DFT results

r2SCAN with HSE06's shift gives a-Te₆₄Se₂₈Sb₈ (remark: a learned potential made the glass) a real part of the refractive index at 1550 nm of 4.341.